Within hybrid DFT (HSE06), a W dopant on a Si site in 4H-carborundum [P63mc, no. 186] (4H polytype, charge -1, spin 3/2, on the hexagonal site of Si, about C3v symmetry, nucleus: C with 3 Si at 1.85 to 1.86 Å and 1 W at 2.03 Å, 2.03 Å from the atom with the most spin, mean of 3 alike) is found to have a principal ¹³C hyperfine value (smallest in size) of -9.39 MHz, a principal ¹³C hyperfine value (middle in size) of -11.4 MHz, a principal ¹³C hyperfine value (largest in size) of -11.5 MHz and a core-polarization part of the isotropic ¹³C hyperfine coupling of 0.88 MHz.